Simulation summary

Ge0.9375Sn0.0625/ZnSe on GaAs(110) by HSE06 + SOC (remark: this method failed a lab check: barrier for electrons) => band offset CBM(ZnSe) − CBM(Ge0.9375Sn0.0625) 0.142 eV
In0.4375Al0.5625As0.625P0.375/Ga0.1875In0.8125P heterojunction, strained to Ga0.1875In0.8125P (001) by HSE06 + SOC => band offset CBM(In0.8125Ga0.1875P) − CBM(In0.4375Al0.5625As0.625P0.375) -0.421 eV, band offset VBM(In0.4375Al0.5625As0.625P0.375) − VBM(In0.8125Ga0.1875P) 0.018 eV, calculated bandgap of In0.4375Al0.5625As0.625P0.375 1.931 eV, calculated bandgap of Ga0.1875In0.8125P 1.527 eV
Ga0.375In0.625P/Ga0.8125In0.1875P heterojunction, strained to GaAs (110) by HSE06 + SOC => band offset CBM(In0.1875Ga0.8125P) − CBM(In0.625Ga0.375P) 0.166 eV, band offset VBM(In0.625Ga0.375P) − VBM(In0.1875Ga0.8125P) -0.015 eV, calculated bandgap of Ga0.375In0.625P 1.761 eV, calculated bandgap of Ga0.8125In0.1875P 1.911 eV
In0.75Ga0.25As0.5Sb0.5/In0.6875Ga0.3125As0.125Sb0.875 on InAs0.625Sb0.375(001) by HSE06 + SOC => band offset CBM(In0.6875Ga0.3125As0.125Sb0.875) − CBM(In0.75Ga0.25As0.5Sb0.5) 0.276 eV, band offset VBM(In0.75Ga0.25As0.5Sb0.5) − VBM(In0.6875Ga0.3125As0.125Sb0.875) -0.226 eV, calculated bandgap of In0.75Ga0.25As0.5Sb0.5 0.066 eV, calculated bandgap of In0.6875Ga0.3125As0.125Sb0.875 0.116 eV
Ga0.75Al0.25As/Ga0.3125Al0.6875As heterojunction, strained to GaAs (001) by HSE06 + SOC => band offset CBM(Al0.6875Ga0.3125As) − CBM(Al0.25Ga0.75As) 0.078 eV, band offset VBM(Al0.25Ga0.75As) − VBM(Al0.6875Ga0.3125As) 0.253 eV, calculated bandgap of Ga0.75Al0.25As 1.623 eV, calculated bandgap of Ga0.3125Al0.6875As 1.954 eV
Ge/Zn0.3125Mg0.6875S0.5Se0.5 heterojunction, strained to Ge (110) by HSE06 + SOC (remark: this method failed a lab check: barrier for electrons) => band offset CBM(Zn0.3125Mg0.6875S0.5Se0.5) − CBM(Ge) 0.314 eV
AlAs0.875Sb0.125/GaAs on AlAs0.875Sb0.125(001) by HSE06 + SOC => band offset CBM(GaAs) − CBM(AlAs0.875Sb0.125) -0.229 eV, band offset VBM(AlAs0.875Sb0.125) − VBM(GaAs) -0.404 eV, calculated bandgap of AlAs0.875Sb0.125 1.745 eV, calculated bandgap of GaAs 1.112 eV
GaAs0.9375P0.0625/AlAs on GaAs(001) by HSE06 + SOC => band offset CBM(AlAs) − CBM(GaAs0.9375P0.0625) 0.051 eV, band offset VBM(GaAs0.9375P0.0625) − VBM(AlAs) 0.566 eV, calculated bandgap of GaAs0.9375P0.0625 1.354 eV, calculated bandgap of AlAs 1.971 eV
Ga0.1875In0.8125Sb/InSb heterojunction, strained to InSb (001) by HSE06 + SOC (remark: a layer has next to no gap) => band offset CBM(InSb) − CBM(In0.8125Ga0.1875Sb) 0.059 eV, band offset VBM(In0.8125Ga0.1875Sb) − VBM(InSb) 0.052 eV, calculated bandgap of Ga0.1875In0.8125Sb -0.034 eV, calculated bandgap of InSb 0.077 eV
β-Al1.25Ga0.75O3/β-Al0.25Ga1.75O3 on β-Al0.5Ga1.5O3(001) by a dielectric-dependent hybrid + SOC => band offset CBM(β-Al0.25Ga1.75O3) − CBM(β-Al1.25Ga0.75O3) -0.960 eV, calculated bandgap of β-Al1.25Ga0.75O3 6.495 eV, calculated bandgap of β-Al0.25Ga1.75O3 5.348 eV
GaSb0.5625As0.4375/Al0.4375In0.5625As heterojunction, strained to InP (001) by HSE06 + SOC => band offset CBM(In0.5625Al0.4375As) − CBM(GaAs0.4375Sb0.5625) -0.092 eV, band offset VBM(GaAs0.4375Sb0.5625) − VBM(In0.5625Al0.4375As) 0.693 eV, calculated bandgap of GaSb0.5625As0.4375 0.693 eV, calculated bandgap of Al0.4375In0.5625As 1.293 eV
GaP0.6875As0.3125/Ga0.75Al0.25P heterojunction, strained to Ga0.75Al0.25P (001) by HSE06 + SOC => band offset CBM(Al0.25Ga0.75P) − CBM(GaAs0.3125P0.6875) -0.130 eV, band offset VBM(GaAs0.3125P0.6875) − VBM(Al0.25Ga0.75P) 0.416 eV, calculated bandgap of GaP0.6875As0.3125 1.953 eV, calculated bandgap of Ga0.75Al0.25P 2.239 eV
AlSb0.25P0.75/Ge heterojunction, strained to Ge (110) by HSE06 + SOC (remark: this method failed a lab check: barrier for electrons) => band offset CBM(Ge) − CBM(AlP0.75Sb0.25) 0.221 eV
Ge0.71875Si0.28125/Ge heterojunction, strained to Ge (001) by HSE06 + SOC => band offset CBM(Ge) − CBM(Si0.28125Ge0.71875) 0.113 eV, band offset VBM(Si0.28125Ge0.71875) − VBM(Ge) -0.172 eV, calculated bandgap of Ge0.71875Si0.28125 0.774 eV, calculated bandgap of Ge 0.716 eV
Ga0.75Al0.25Sb/Ga0.25Al0.75Sb heterojunction, strained to InAs (001) by HSE06 + SOC => band offset CBM(Al0.75Ga0.25Sb) − CBM(Al0.25Ga0.75Sb) 0.194 eV, band offset VBM(Al0.25Ga0.75Sb) − VBM(Al0.75Ga0.25Sb) 0.221 eV, calculated bandgap of Ga0.75Al0.25Sb 0.898 eV, calculated bandgap of Ga0.25Al0.75Sb 1.313 eV
Al0.8125Ga0.1875As0.4375Sb0.5625/GaSb heterojunction, strained to AlP0.1875Sb0.8125 (001) by HSE06 + SOC => band offset CBM(GaSb) − CBM(Al0.8125Ga0.1875As0.4375Sb0.5625) -0.118 eV, band offset VBM(Al0.8125Ga0.1875As0.4375Sb0.5625) − VBM(GaSb) -0.619 eV, calculated bandgap of Al0.8125Ga0.1875As0.4375Sb0.5625 1.391 eV, calculated bandgap of GaSb 0.654 eV
Zn0.4375Cd0.5625S0.0625Se0.9375/CdS on Hg0.5625Zn0.4375Se(001) by HSE06 + SOC => band offset CBM(CdS) − CBM(Zn0.4375Cd0.5625S0.0625Se0.9375) -0.154 eV, band offset VBM(Zn0.4375Cd0.5625S0.0625Se0.9375) − VBM(CdS) 0.518 eV, calculated bandgap of Zn0.4375Cd0.5625S0.0625Se0.9375 1.680 eV, calculated bandgap of CdS 2.044 eV
AlSb0.125As0.875/In0.1875Ga0.8125As0.625Sb0.375 heterojunction, strained to InP (001) by HSE06 + SOC => band offset CBM(In0.1875Ga0.8125As0.625Sb0.375) − CBM(AlAs0.875Sb0.125) -0.352 eV, band offset VBM(AlAs0.875Sb0.125) − VBM(In0.1875Ga0.8125As0.625Sb0.375) -0.633 eV, calculated bandgap of AlSb0.125As0.875 1.537 eV, calculated bandgap of In0.1875Ga0.8125As0.625Sb0.375 0.552 eV
LaAlO3/LaGa0.5Al0.5O3 heterojunction, strained to LaGa0.5Al0.5O3 (001) by a dielectric-dependent hybrid + SOC (remark: this method failed a lab check: barrier for electrons) => band offset CBM(LaAl0.5Ga0.5O3) − CBM(LaAlO3) 0.556 eV
AlN/Ga0.6875Al0.3125N heterojunction, strained to AlN (0001) by HSE06 + SOC => band offset CBM(Al0.3125Ga0.6875N) − CBM(AlN) -1.050 eV, calculated bandgap of AlN 5.636 eV, calculated bandgap of Ga0.6875Al0.3125N 3.965 eV
InP/In0.1875Al0.0625Ga0.75As heterojunction, strained to InP (001) by HSE06 + SOC => band offset CBM(In0.1875Al0.0625Ga0.75As) − CBM(InP) -0.160 eV, band offset VBM(InP) − VBM(In0.1875Al0.0625Ga0.75As) -0.512 eV, calculated bandgap of InP 1.384 eV, calculated bandgap of In0.1875Al0.0625Ga0.75As 0.712 eV
Zn0.5Cd0.5S0.125Se0.125Te0.75/MgTe0.5625S0.4375 heterojunction, strained to GaSb (001) by HSE06 + SOC => band offset CBM(MgS0.4375Te0.5625) − CBM(Zn0.5Cd0.5S0.125Se0.125Te0.75) 0.714 eV, band offset VBM(Zn0.5Cd0.5S0.125Se0.125Te0.75) − VBM(MgS0.4375Te0.5625) 0.722 eV, calculated bandgap of Zn0.5Cd0.5S0.125Se0.125Te0.75 1.457 eV, calculated bandgap of MgTe0.5625S0.4375 2.893 eV
Sn0.03125Si0.96875/Si0.78125Ge0.1875Sn0.03125 heterojunction, strained to Si0.75Ge0.25 (001) by HSE06 + SOC => band offset CBM(Si0.78125Ge0.1875Sn0.03125) − CBM(Si0.96875Sn0.03125) 0.133 eV, band offset VBM(Si0.96875Sn0.03125) − VBM(Si0.78125Ge0.1875Sn0.03125) -0.151 eV, calculated bandgap of Sn0.03125Si0.96875 0.982 eV, calculated bandgap of Si0.78125Ge0.1875Sn0.03125 0.964 eV
Ga0.875Al0.125N/Ga0.4375Al0.5625N heterojunction, strained to GaN (0001) by HSE06 + SOC => band offset CBM(Al0.5625Ga0.4375N) − CBM(Al0.125Ga0.875N) 0.508 eV, calculated bandgap of Ga0.875Al0.125N 3.466 eV, calculated bandgap of Ga0.4375Al0.5625N 4.217 eV